Calculated properties

Ni₃GeS₄ (Pmm2)
functional: DFT-PBEsol
volume: 16.3 Å³ per atom